We ran r2SCAN on Mg3Pt2Al (Fd-3m) and found that its reflectance (450 nm) is 54 %, its reflectance (550 nm) is 58 %, its reflectance (633 nm) is 59 % and its reflectance (650 nm) is 60 %.